DFT results

* Cu2Bi2Al2S3Cl8 (P63/m), sheet, 2 layers: PBE+D3(BJ) ionization potential 6.19 eV
* cubic strontium difluoride (Fm$\bar{3}$m), (111)-oriented surface, thickness t = 6.6 Å: PBEsol ionization potential 7.71 eV [expt.: SrF2 (Fm-3m): ionisation energy = 10.96 eV (printed as work function, counted from valence band top)]
* BiSbTe3 (R3m), sheet, 3 layers: PBE+rVV10L (remark: doubtful) ionization potential 4.82 eV
* rhombohedral BiSSbTe$_{2}$ (R3m), two-dimensional structure, 1 monolayer: LDA (remark: doubtful) ionization potential 5.16 eV
* ordered Bi$_{2}$S$_{1.5}$Te$_{1.5}$, two-dimensional structure: PBEsol ionization potential 5.58 eV
* monoclinic Ge$_{2}$SSnTe$_{2}$ (Cm), (010)-oriented surface, thickness t = 8.4 Å: HSE06@PBE ionization potential 5.03 eV
* monoclinic PtS$_{2}$Se$_{2}$Sn (Pm), two-dimensional structure, 1 monolayer: LDA (remark: doubtful) ionization potential 6.02 eV
* cubic disilver oxide, (111)-oriented surface, thickness t = 5.4 Å: PBE+D3(BJ) ionization potential 5.36 eV
* monoclinic caustic soda (P2$_{1}$/m), (010)-oriented surface, thickness t = 6.7 Å: r2SCAN+D4 ionization potential 4.40 eV
* monoclinic MoSSe (Cm), two-dimensional structure, 2-layer slab: rev-vdW-DF2 (remark: doubtful) ionization potential 5.51 eV
* hafnium(IV) oxide, (001)-oriented film, roughly 8 angstroms thick: r²SCAN ionization potential 7.56 eV
* tetragonal indium silver telluride InAgTe$_{2}$ (P$\bar{4}$2$_{1}$m), (100)-oriented surface, thickness t = 14.7 Å: PBE ionization potential 5.11 eV